compound	space group	case	functional	typical nearest-neighbor distance d(Cu–Cu) [Å]	typical interatomic distance from copper to the closest tantalum atom [Å]	typical nearest-neighbor distance d(Ta–Ta) [Å]
cubic tantalum	Im$\bar{3}$m, no. 229	randomly distributed Cu_Ta substitutional defects, 3.0 per 100 lattice sites	PBEsol	4.69	2.80	2.81